* a-InGaZnO₄ (cooling rate 270 K/ps), O atom (bonded to 1 In and 2 Ga; 2.78 Å from the defect) at an O vacancy (charge +2; the missing O was bonded to 1 In, 1 Ga and 1 Zn; nearest metals Ga at 1.7 Å, Zn at 2.4 Å, In at 2.9 Å, Zn at 3.1 Å and In at 3.6 Å): LAK on r²SCAN geometries (remark: such values missed their lab check; a learned potential made the glass; the structure isn't a minimum in HSE06) quadrupole coupling C_Q of ¹⁷O 4.37 MHz